Computed values

The (170) surface of CaPrGe3 (Cmcm) was studied in DFT (r2SCAN), where its surface formation energy equals 0.65 J/m^2.
Within DFT (PBEsol), Ti₁₆Ru₁₅Sb (Fm-3m) is found to have an elastic shear modulus of 106 GPa and a Young's modulus of elasticity of 274 GPa.
ScAsO₃ (R-3) was studied in DFT (r2SCAN), where its r2SCAN electronic dielectric constant equals 3.67.
Within DFT (r2SCAN), B2 MnNi (Pm-3m) is found to have a net magnetic moment μ of 2.40 μ_B/atom.